crystal  system  theory  remark  result
amorphous oxide of In and Zn in the atomic ratio 1:3  Zn atom (neighbours O at 1.92, 2.02 and 2.03 Å; H at 1.64 Å; nearest metal Zn at 2.74 Å; 1.64 Å from the defect) at interstitial H (charge -1; as H on metal; nearest metals Zn at 1.6 Å, Zn at 1.7 Å, Zn at 2.7 Å, In at 2.9 Å and Zn at 3.2 Å)  r2SCAN ΔSCF  not checked against measurements; a learned potential made the glass; usually not the lowest form at this charge; includes a lasting rearrangement of the glass; without the cell's charged background, about 0.2 eV higher per unit of positive charge  core-level Zn 2p binding-energy shift (relative to its element's mean in the defect-free film) 0.14 eV
amorphous 1:4:1 indium-gallium-zinc oxide  Zn atom (neighbours O at 1.91, 2.23 and 2.26 Å; H at 1.73 Å; nearest metal Ga at 2.91 Å; 1.73 Å from the defect) at an O vacancy holding two H (charge 0; as two H on metals; the missing O was bonded to 1 In, 1 Ga and 1 Zn; nearest metals Zn at 2.1 Å, Ga at 2.2 Å, In at 2.6 Å, Ga at 2.8 Å and Zn at 3.1 Å)  LAK ΔSCF on r2SCAN geometries  not checked against measurements; a learned potential made the glass  core-level Zn 2p binding-energy shift (relative to its element's mean in the defect-free film) 0.55 eV
amorphous oxide of Ga and Zn in the atomic ratio 1:5  Zn atom (neighbours O at 1.93, 1.99 and 2.13 Å; H at 1.61 Å; nearest metal Ga at 2.69 Å; 1.61 Å from the defect) at an O vacancy holding one H (charge -1; as H on metal; the missing O was bonded to 1 Ga and 3 Zn; nearest metals Ga at 1.6 Å, Zn at 1.8 Å, Zn at 2.1 Å, Zn at 2.7 Å and Ga at 3.2 Å)  LAK ΔSCF on r2SCAN geometries  not checked against measurements; a learned potential made the glass; metals trap two of the electrons, and in HSE06 such forms are almost never as stable as charge +1; without the cell's charged background, about 0.2 eV higher per unit of positive charge  core-level Zn 2p binding-energy shift (relative to its element's mean in the defect-free film) 0.34 eV
amorphous oxide of Ga and Zn in the atomic ratio 1:2  Zn atom (neighbours O at 1.92, 1.94 and 2.27 Å; H at 1.58 Å; nearest metal Zn at 2.73 Å; 1.58 Å from the defect) at interstitial H (charge -1; as H on metal; nearest metals Zn at 1.6 Å, Zn at 2.0 Å, Zn at 2.7 Å, Zn at 2.9 Å and Zn at 3.0 Å)  r2SCAN ΔSCF  not checked against measurements; a learned potential made the glass; usually not the lowest form at this charge; includes a lasting rearrangement of the glass; without the cell's charged background, about 0.2 eV higher per unit of positive charge  core-level Zn 2p binding-energy shift (relative to its element's mean in the defect-free film) 0.45 eV
amorphous oxide of In and Zn in the atomic ratio 1:1  nearest metal to an H on metal at an O vacancy holding two H (charge 0)  r2SCAN ΔSCF  not checked against measurements; a learned potential made the glass; some sites aren't minima in HSE06; some sites include a lasting rearrangement of the glass  core-level Zn 2p binding-energy shift (relative to its element's mean in the defect-free film, highest of 5 sites where that is Zn) 0.34 eV; scatter (1σ) of the core-level Zn 2p binding-energy shift (over 5 sites where that is Zn) 0.22 eV
amorphous oxide of In and Zn in the atomic ratio 1:5  Zn atom (with a share of the trapped electrons; neighbours O at 1.90 and 2.11 Å; H at 1.60 Å; nearest metal Zn at 2.88 Å; 1.6 Å from the defect) at an O vacancy with one H 2.3 Å away (charge -1; as H on metal; the missing O was bonded to 1 In and 4 Zn; the metals nearest to the vacant site are Zn at 1.5 Å, Zn at 1.7 Å, Zn at 2.0 Å, Zn at 2.4 Å and In at 2.4 Å)  LAK ΔSCF on r2SCAN geometries  not checked against measurements; a learned potential made the glass; it may ionize in a larger cell; metals trap two of the electrons, and in HSE06 such forms are almost never as stable as charge +1; without the cell's charged background, about 0.2 eV higher per unit of positive charge  core-level Zn 2p binding-energy shift (relative to its element's mean in the defect-free film) 0.71 eV
amorphous 1:2:1 indium-gallium-zinc oxide  Zn atom (with a share of the trapped electrons; neighbours O at 1.94, 2.09 and 2.33 Å; nearest metal Ga at 2.49 Å; 1.63 Å from the defect) at an O vacancy (charge 0; the missing O was bonded to 2 Ga and 1 Zn; nearest metals Zn at 1.6 Å, Ga at 1.7 Å, Ga at 2.3 Å, Ga at 2.8 Å and Zn at 3.7 Å)  HSE06 ΔSCF on r2SCAN geometries  not checked against measurements; a learned potential made the glass  core-level Zn 2p binding-energy shift (relative to its element's mean in the defect-free film) -0.18 eV
amorphous InGaZnO4 of low density (5.24 g/cm³)  Zn atom (neighbours O at 1.94, 2.05 and 2.09 Å; H at 1.54 Å; nearest metal Ga at 2.70 Å; 1.54 Å from the defect) at an O vacancy with one H 2.5 Å away (charge -1; as H on metal; the missing O was bonded to 2 In and 2 Zn; the metals nearest to the vacant site are In at 1.7 Å, Zn at 1.8 Å, In at 2.1 Å, Zn at 2.3 Å and Ga at 3.4 Å)  HSE06 ΔSCF on r2SCAN geometries  not checked against measurements; a learned potential made the glass; it may ionize in a larger cell; metals trap two of the electrons, and in HSE06 such forms are almost never as stable as charge +1; without the cell's charged background, about 0.2 eV higher per unit of positive charge  core-level Zn 2p binding-energy shift (relative to its element's mean in the defect-free film) -0.63 eV
amorphous oxide of In and Zn in the atomic ratio 2:1  Zn atom (neighbours O at 1.92, 1.95 and 1.97 Å; H at 1.81 Å; nearest metal Zn at 3.06 Å; 1.81 Å from the defect) at interstitial H (charge -1; as H on metal; nearest metals Zn at 1.8 Å, In at 1.9 Å, Zn at 2.3 Å, Zn at 2.9 Å and In at 3.5 Å)  HSE06 ΔSCF on r2SCAN geometries  not checked against measurements; a learned potential made the glass; usually not the lowest form at this charge; without the cell's charged background, about 0.2 eV higher per unit of positive charge  core-level Zn 2p binding-energy shift (relative to its element's mean in the defect-free film) 0.37 eV
amorphous In-Zn oxide (In:Zn = 5:1)  Zn atom (neighbours O at 1.92, 1.96 and 1.99 Å; H at 1.77 Å; nearest metal Zn at 2.80 Å; 1.77 Å from the defect) at an O vacancy holding one H (charge +1; as H on metal; the missing O was bonded to 1 In and 2 Zn; nearest metals Zn at 1.8 Å, Zn at 1.9 Å, In at 2.0 Å, In at 3.2 Å and In at 3.7 Å)  HSE06 ΔSCF on r2SCAN geometries  not checked against measurements; a learned potential made the glass; without the cell's charged background, about 0.2 eV higher per unit of positive charge  core-level Zn 2p binding-energy shift (relative to its element's mean in the defect-free film) 0.43 eV
amorphous 1:1:4 indium-gallium-zinc oxide  Zn atom (neighbours O at 1.91, 2.04 and 2.16 Å; H at 1.65 Å; nearest metal Zn at 2.76 Å; 1.65 Å from the defect) at an O vacancy with one H 2.1 Å away (charge -1; as H on metal; the missing O was bonded to 1 Ga and 2 Zn; the metals nearest to the vacant site are Ga at 1.5 Å, Zn at 1.6 Å, Zn at 1.9 Å, Ga at 3.3 Å and Zn at 3.4 Å)  r2SCAN ΔSCF  not checked against measurements; a learned potential made the glass; it may ionize in a larger cell; metals trap two of the electrons, and in HSE06 such forms are almost never as stable as charge +1; without the cell's charged background, about 0.2 eV higher per unit of positive charge  core-level Zn 2p binding-energy shift (relative to its element's mean in the defect-free film) 0.06 eV
a-Al<sub>2</sub>O<sub>3</sub> on a-InGaZnO<sub>4</sub>  Zn atom (bonded to 3 O at 1.90 to 1.92 Å; 2.7 Å from the defect's centre; 1.7 Å into the amorphous InGaZnO4 from the interface) at an O vacancy with added S (charge +6; 2.3 Å into the amorphous InGaZnO4 from the interface) in a stack  HSE06 ΔSCF  atoms' shifts narrowly missed their lab check; one small model of the interface; includes a wider rearrangement of the stack; an unsure alignment; atoms move off their sites; the passivant doesn't stay bonded at the defect  core-level Zn 2p binding-energy shift (relative to the mean line inside the amorphous InGaZnO4 without the defect) 1.69 eV
amorphous 2:1:3 indium-gallium-zinc oxide  Zn atom (neighbours O at 1.98, 2.02, 2.05 and 2.36 Å; H at 1.72 Å; nearest metal Zn at 2.93 Å; 1.72 Å from the defect) at two interstitial H from a split H2 (charge 0; as one H on metal and a hydroxyl; the metals nearest to either H are Zn at 1.7 Å, Zn at 1.8 Å, Zn at 2.2 Å, In at 2.6 Å and In at 2.8 Å)  LAK ΔSCF on r2SCAN geometries  not checked against measurements; a learned potential made the glass  core-level Zn 2p binding-energy shift (relative to its element's mean in the defect-free film) 0.11 eV
amorphous 2:1:2 indium-gallium-zinc oxide  nearest metal to an H on metal at an O vacancy holding one H (charge +1)  HSE06 ΔSCF on r2SCAN geometries  not checked against measurements; a learned potential made the glass; without the cell's charged background, about 0.2 eV higher per unit of positive charge; some sites include a lasting rearrangement of the glass  core-level Zn 2p binding-energy shift (relative to its element's mean in the defect-free film, mean over 8 sites where that is Zn) 0.39 eV; core-level Zn 2p binding-energy shift (relative to its element's mean in the defect-free film, lowest of 8 sites where that is Zn) 0.04 eV; core-level Zn 2p binding-energy shift (relative to its element's mean in the defect-free film, highest of 8 sites where that is Zn) 0.70 eV
amorphous Al2O3 on amorphous InGaZn4O7  added Zn atom (bonded to 4 O at 1.89 to 2.24 Å; 0.2 Å into the amorphous InGaZn4O7 from the interface) at Zn on Al's site (charge -1; 0.2 Å into the amorphous InGaZn4O7 from the interface) in a stack  PBEsol ΔSCF on HSE06 geometries  atoms' shifts narrowly missed their lab check; one small model of the interface  core-level Zn 2p binding-energy shift (relative to the mean line inside the amorphous InGaZn4O7 without the defect) -0.47 eV; initial-state part of the Zn 2p shift (relative to the mean line inside the amorphous InGaZn4O7 without the defect) -0.71 eV; final-state (screening) part of the Zn 2p shift (relative to the mean line inside the amorphous InGaZn4O7 without the defect) 0.24 eV